Calculated properties

Formula  System  Functional  Remark  ΔE$_{B}$(Sr 3d) relative to the perfect crystal (initial state, mean of 2 atoms 2.9 Å from the defect centre) [eV]  Initial-state Ti 2p core-level binding energy shift relative to the pristine crystal for an atom 3.3 Å from the defect center [eV]  ΔE$_{B}$(Ti 2p) relative to the perfect crystal (initial state, mean of 2 atoms 3.9 Å from the defect centre) [eV]  ΔE$_{B}$(Sr 3d) relative to the perfect crystal (initial state, mean of 2 atoms 4.1 Å from the defect centre) [eV]  Initial-state Ti 2p core-level binding energy shift relative to the pristine crystal for an atom 4.3 Å from the defect center [eV]
antiferrodistortive SrTiO$_{3}$  H–Mg complex (H$_{i}$–Mg$_{Ti}$), charge state -1  r²SCAN  such values missed their lab check, which had only other elements  0.01  -0.13  -0.28  0.04  -0.27